Computed values

Ir(111)-(2×2) with 0.25 ML of O in fcc sites, surface Ir atom (bonded to O and 9 Ir, and to Hf of the adsorbate; 1.3 Å below the adsorbate-free surface's top heavy atom) beside intact adsorbed Hf(NMe2)4, coverage 0.98 × 10¹⁴ cm⁻² by RPBE ΔSCF on r2SCAN+rVV10 geometries (remark: its lab check passed, but had no case like this) → core-level Ir 4f7/2 binding energy (from the Fermi level, calibrated to one measured line) 60.70 eV, core-level Ir 4f7/2 binding-energy shift (relative to the substrate's own line) -0.11 eV
*RhCl(CO)2 + *O → *RhCl(CO) + *CO2 on Rh(211) by optB88-vdW//rev-vdW-DF2 (remark: this method puts whole depositions too far uphill) → reaction energy (each species adsorbed separately) 0.21 eV
isolated neutral Ir–Ir atom pair, lowest electronic state found, interaction energy divided by the bare nuclear Coulomb repulsion by scalar-relativistic r2SCAN (remark: not checked against measurements; lacks spin-orbit coupling, which matters here) → screening function (1.8 Å apart) 9.31e-06, screening function (2 Å apart) -8.03e-05, screening function (2.2 Å apart) -0.000106
reaction Ge(O)H(g) + e⁻ → GeH(g) + O⁻(g) by B2GP-PLYP-D3(BJ)//ωB97X-D3(BJ) (remark: not checked against measurements) → thermochemical threshold energy at 0 K 3.09 eV
SiFI adsorbed on Si-terminated hexagonal MoSi2(10-11) by optB88-vdW//rev-vdW-DF2 (remark: the same calculation in rev-vdW-DF2 missed its lab check; the surface itself rearranges) → formation energy (against HF(g), SiH4(g), HI(g) and H2(g)) -3.00 eV
Ti2CN (space group I41/amd), Co migration by the vacancy mechanism, an ordered alloy, on Ti's site, paired with a vacancy of Ti by PBEsol on r2SCAN geometries (remark: the same calculation in r2SCAN missed its lab check; diffusion in real samples may be far faster) → activation energy of diffusion with equilibrium vacancies (against bulk Ti) 9.54 eV
pristine Ru(0001), reaction HfCl4 → HfCl3* + Cl* at a full inhibitor layer of CF3COOH (bound by CF3COOH → C2O2F3* + ½ H2; 6.3 per nm²), less one molecule per cell,, 1.57 nm² of surface per supercell by rev-vdW-DF2//r2SCAN+rVV10 (remark: not checked against measurements; from a constrained structure, not a true saddle; includes a rearrangement of the surface; the inhibitors move aside, over an unknown barrier; the top may be a constrained point on the way into the layer) → transition-state energy (relative to the separated reactants) 0.85 eV, shift of the transition-state energy by the inhibitor (inhibited less uninhibited surface, each at its best site) 3.18 eV
wurtzite CdSe (space group #186), nitrogen in an interstitial position by r2SCAN+rVV10 → Bader charge of the N atom (defect charge +1) -0.95 e, Bader charge of the N atom (defect charge 0) -1.00 e, Bader charge of the N atom (defect charge -1) -1.23 e
InGaZnO4 (amorphous, low density, 4.75 g/cm³), O atom (bonded to 1 In, 1 Ga and 1 Zn at 1.81 to 2.09 Å), defect-free, melt-quenched sample 6 by r2SCAN meta-GGA (remark: such values missed their lab check; a learned potential made the glass) → quadrupole coupling C_Q of ¹⁷O 4.52 MHz, field-gradient asymmetry η 0.33
the reaction SiN(CH3)2* + H* → HN(CH3)2* + Si* on Si/Ti-terminated C54-TiSi2(131) (axes a < b < c) by harmonic transition-state theory on RPBE//rev-vdW-DF2 → log10 of the forward rate constant in s⁻¹ (200 °C, per site at unit coverages) 3.3, log10 of the forward rate constant in s⁻¹ (300 °C, per site at unit coverages) 5.2, log10 of the forward rate constant in s⁻¹ (400 °C, per site at unit coverages) 6.5, log10 of the backward rate constant in s⁻¹ (300 °C, per site at unit coverages) 2.0
GaP (space group #216), Al replacing Ga at the coherent twin interface with (111) twin plane, rotation twin boundary, defect charge 0, with respect to the same defect in the bulk by PBEsol on rescaled r2SCAN geometries (VASP) (remark: not checked against measurements) → site energy (1.2 Å from the fault's middle towards the anion face, in hexagonal stacking) 0.001 eV, site energy (2.0 Å from the fault's middle towards the cation face, in cubic stacking) -0.009 eV
HF + SiH(OH)(NH2)(SiH3) → SiF(OH)(NH2)(SiH3) + H2 (in water), 1 M undissociated species in pure water, implicit solvent only by ωB97M-V/SMD//B3LYP-D4 (remark: checked against only a few measurements; the continuum hydrates HF too weakly) → Gibbs energy of reaction at 25 °C -125.7 kJ/mol, electronic energy of reaction -120.5 kJ/mol
amorphous HfO2 with 6.7 OH per nm², reaction O-H* + HfCp2Me2 → O-Hf(C5H5)2Me* + CH4 (HfCp2Me2 = bis(cyclopentadienyl)dimethylhafnium) at a full inhibitor layer of butanethiol (bound by BuSH + OH* → C4H9S* + H2O; 3.3 per nm²), less one molecule per cell,, 1.19 nm² cell by r2SCAN+rVV10 (remark: not checked against measurements; one patch of a glass that a learned potential made) → reaction energy (from the separated reactants to the adsorbed products) -2.58 eV, reaction energy (from the separated reactants to the separated products) -2.45 eV
HfZrO4 (space group #7), pair made of hydrogen in an interstitial position and the oxygen self-interstitial, polar orthorhombic phase, Hf and Zr in alternate (001) planes, charge 0, spin 1/2, about C1 symmetry, nucleus: O with 2 O at 2.05 to 2.30 Å, 2 Hf at 2.08 to 2.13 Å and 1 Zr at 2.23 Å, part of the defect and with the most spin by HSE06 hybrid DFT (remark: this charge is never the stable one) → principal ¹⁷O hyperfine value (smallest in size) 35.8 MHz, principal ¹⁷O hyperfine value (middle in size) 37.0 MHz, principal ¹⁷O hyperfine value (largest in size) -237 MHz, core-polarization part of the isotropic ¹⁷O hyperfine coupling 78.7 MHz
Si3N4/GaN(1-100) stack, N atom (bonded to 3 Si at 1.74 to 1.82 Å; 4.8 Å into the amorphous Si3N4 from the interface) in a stack by HSE06 hybrid DFT (remark: one small model of the interface) → intrinsic-atomic-orbital (IAO) charge of N (ground state) -1.09 e
α-quartz SiO2 (space group #154), antimony substitutional on silicon, ground-state structure at each charge state q by HSE06 hybrid DFT (remark: not checked against measurements) → relaxation volume (charge +1, Fermi level at the valence band top) 1.5 Å³, relaxation volume (charge +1, Fermi level at the conduction band bottom) 18.3 Å³, slope of the formation energy with tensile biaxial strain in the (001) plane (charge +1, Fermi level at the valence band top) 2 meV/%, slope of the formation energy with tensile strain under uniaxial stress along [100] (charge +1, Fermi level at the valence band top, minimum over orientations) -8 meV/%, slope of the formation energy with tensile strain under uniaxial stress along [100] (charge +1, Fermi level at the valence band top, maximum over orientations) 19 meV/%